Calculated properties

Crystal & Space group & Theory & Volume [Å³ per atom] \\
\hline
Co₄NbZrSi₄ & C2/m, monoclinic & MACE-MPA-0 (machine-learned potential) & 13.0 \\